| Formula | Symmetry | Functional | Result |
|---|---|---|---|
| Sb3AsTe2 | P-3m1 | r²SCAN+rVV10 | theoretical density 6.40 g/cm³; formation energy ΔE_cp relative to the most competing phases 28 meV per atom; E_coh 2.79 eV per atom; DOS at E_F 0.04 per eV per atom |
| NiAlO(AsO4) | C2/c, #15 | r²SCAN+U | theoretical density 4.63 g/cm³; formation energy ΔE_cp relative to the most competing phases 31 meV per atom |
| Cd(OH)Cl | R-3m, #166 | HSE06+D3 | theoretical density 4.47 g/cm³; formation energy ΔE_cp relative to the most competing phases 85 meV per atom |
| Pt3Cu6Ge | Cmmm, #65 | r²SCAN+rVV10 | theoretical density 13.39 g/cm³; formation energy ΔE_cp relative to the most competing phases 54 meV per atom; E_coh 4.89 eV per atom; DOS at E_F 0.34 per eV per atom |
| Ba2Y2Sc6In4O3 | I4mm | r2SCAN | theoretical density 5.22 g/cm³; formation energy ΔE_cp relative to the most competing phases 47 meV per atom; E_coh 4.66 eV per atom; DOS at E_F 0.35 per eV per atom |
| LaMoO3 | Pnma, #62 | r²SCAN+U | theoretical density 6.98 g/cm³; formation energy ΔE_cp relative to the most competing phases -72 meV per atom |
| ZrPo2 | P-3m1, #164 | r²SCAN+D4 | theoretical density 8.35 g/cm³; formation energy ΔE_cp relative to the most competing phases -84 meV per atom; DOS at E_F 0.30 per eV per atom |
| Mg4PtF12 | P21212, #18 | r2SCAN | theoretical density 4.27 g/cm³; formation energy ΔE_cp relative to the most competing phases 71 meV per atom; E_coh 4.46 eV per atom |
| CuNiVO4 | Cmcm, #63 | r²SCAN+U | theoretical density 5.24 g/cm³; formation energy ΔE_cp relative to the most competing phases 23 meV per atom |
| Ba2Ni2GeP | Cmc21, #36 | r2SCAN | theoretical density 5.76 g/cm³; formation energy ΔE_cp relative to the most competing phases 6 meV per atom; E_coh 4.22 eV per atom; DOS at E_F 0.44 per eV per atom |
| Sr3Ir8PbGe6Si2 | P4mm, #99 | r2SCAN | theoretical density 11.14 g/cm³; E_coh 5.52 eV per atom; DOS at E_F 0.267 per eV per atom |
| Li3Co4Al5 | P4/mmm | r2SCAN | theoretical density 4.06 g/cm³; formation energy ΔE_cp relative to the most competing phases 30 meV per atom; E_coh 3.84 eV per atom; DOS at E_F 0.34 per eV per atom |
| double perovskite Ba2MnMoO6 | - | r²SCAN+U | theoretical density 6.28 g/cm³; formation energy ΔE_cp relative to the most competing phases -37 meV per atom |
| ZrRuSb | F-43m, #216 | r2SCAN | theoretical density 8.29 g/cm³; formation energy ΔE_cp relative to the most competing phases 60 meV per atom; E_coh 5.51 eV per atom; DOS at E_F 1.32 per eV per atom |
| Hf5SiN3 | P3m1, #156 | r2SCAN | theoretical density 12.39 g/cm³; formation energy ΔE_cp relative to the most competing phases 195 meV per atom; E_coh 7.00 eV per atom; DOS at E_F 0.30 per eV per atom |
| BeGaSiN3 | Cc, #9 | r2SCAN | theoretical density 4.44 g/cm³; formation energy ΔE_cp relative to the most competing phases 29 meV per atom; E_coh 5.40 eV per atom |
| K2Ti2O5 | C2/m, #12 | r2SCAN | theoretical density 3.01 g/cm³; formation energy ΔE_cp relative to the most competing phases 0 meV per atom; E_coh 5.72 eV per atom |
| NaTlF4 | P63mc, #186 | r²SCAN+rVV10 | theoretical density 6.30 g/cm³; formation energy ΔE_cp relative to the most competing phases 34 meV per atom; E_coh 3.56 eV per atom |
| Ca2Sc8Pt9 | P4/mmm, #123 | r2SCAN | theoretical density 9.97 g/cm³; formation energy ΔE_cp relative to the most competing phases 33 meV per atom; E_coh 5.81 eV per atom; DOS at E_F 0.54 per eV per atom |
| Zr2MoC3 | C2/m, #12 | r2SCAN | theoretical density 7.26 g/cm³; formation energy ΔE_cp relative to the most competing phases 82 meV per atom; E_coh 7.28 eV per atom; DOS at E_F 0.35 per eV per atom |
| Li2NbNi9Zn4Sb2 | I4/mmm, #139 | r2SCAN | theoretical density 7.92 g/cm³; formation energy ΔE_cp relative to the most competing phases 54 meV per atom; E_coh 3.75 eV per atom; DOS at E_F 0.46 per eV per atom |
| UOs2SiC | Cmcm, #63 | r2SCAN | theoretical density 14.29 g/cm³; formation energy ΔE_cp relative to the most competing phases -3 meV per atom; E_coh 7.22 eV per atom; DOS at E_F 0.71 per eV per atom |
| MgCdTeSe | R3m | r²SCAN+rVV10 | theoretical density 4.69 g/cm³; formation energy ΔE_cp relative to the most competing phases 72 meV per atom; E_coh 3.01 eV per atom |
| Na2Sr3NdCuZn4Si5 | R3m, #160 | r²SCAN+rVV10 | theoretical density 4.32 g/cm³; formation energy ΔE_cp relative to the most competing phases 48 meV per atom; DOS at E_F 0.21 per eV per atom |
| LiCu | P4/nmm, #129 | r²SCAN+rVV10 | theoretical density 4.34 g/cm³; formation energy ΔE_cp relative to the most competing phases 58 meV per atom; E_coh 2.82 eV per atom; DOS at E_F 0.35 per eV per atom |
| MgPdAl | Pnma | r2SCAN | theoretical density 5.25 g/cm³; formation energy ΔE_cp relative to the most competing phases 24 meV per atom; E_coh 3.78 eV per atom; DOS at E_F 0.32 per eV per atom |
| KRh4Ga5 | P4/nmm, #129 | r²SCAN+rVV10 | theoretical density 6.93 g/cm³; formation energy ΔE_cp relative to the most competing phases 99 meV per atom; E_coh 4.47 eV per atom; DOS at E_F 0.36 per eV per atom |
| Mg2ZnO3 | Pnma, #62 | r²SCAN+rVV10 | theoretical density 4.79 g/cm³; formation energy ΔE_cp relative to the most competing phases 22 meV per atom; E_coh 4.86 eV per atom |
| Cs2Nb7O18 | P-3m1, #164 | r2SCAN | theoretical density 4.82 g/cm³; formation energy ΔE_cp relative to the most competing phases -20 meV per atom; E_coh 6.48 eV per atom; DOS at E_F 0.25 per eV per atom |
| Li2Cd13Sn2Te16 | P-42m, #111 | r²SCAN+rVV10 | theoretical density 5.44 g/cm³; formation energy ΔE_cp relative to the most competing phases 77 meV per atom; E_coh 2.52 eV per atom |
| RbKMgSiTe2Se2 | Cmm2, #35 | r²SCAN+rVV10 | theoretical density 4.05 g/cm³; formation energy ΔE_cp relative to the most competing phases 22 meV per atom; E_coh 3.38 eV per atom |
| BaAuBi | P63/mmc, #194 | r²SCAN+rVV10 | theoretical density 9.33 g/cm³; formation energy ΔE_cp relative to the most competing phases -93 meV per atom; E_coh 3.78 eV per atom; DOS at E_F 0.04 per eV per atom |